r²SCAN+rVV10 run on YPS4 (I41/acd) finished: rigidity modulus = 26 GPa, Young's modulus E = 66 GPa